{"formula": "Ba2AgInO4", "sg": "#123", "xc": "AMSET without the carriers' screening of phonons (r²SCAN's bands fitted to HSE06's, with spin-orbit coupling)", "hole mobility at 600 K (AMSET) [cm2/V·s]": 5, "peak thermoelectric power factor (PF) for holes calculated with AMSET at 600 K [μW/(cm K²)]": 2.2, "thermoelectric power from AMSET for 10¹⁹ holes/cm³ at 600 K [uV/K]": 357, "maximum p-type thermoelectric figure of merit at 600 K (assumed κL)": 0.12, "μh (AMSET, 600 K, second-best axis) [cm2/V·s]": 8, "1/τ_POP (holes, pure crystal, 600 K) [per ps]": 487.3}